{"compound": "2H-SiC", "space_group": "P63mc", "method": "MACE-MPA-0+D3(BJ) (machine-learned potential)", "total energy with respect to the R3m structure [meV/atom]": 9.25}